Task: estimate the r2SCAN meta-GGA result for the 193Ir Mössbauer spectrum of Ir1 Ni1 Y6 (space group Pmc21, no. 26).
Answer: Mössbauer quadrupole splitting of iridium 4.54 mm/s, electric field gradient Vzz at Ir 27.6 ×10²¹ V/m² and EFG asymmetry parameter η at the Ir site 0.64